{"formula": "Rb2K3Ag4TbCu4F32", "sg": "P4", "xc": "DFT-HSE06", "volume [Å³ per atom]": 16.8}
{"formula": "Hf₂GeO₆", "sg": "P1̄, no. 2", "xc": "DFT-r2SCAN", "volume [Å³ per atom]": 10.6}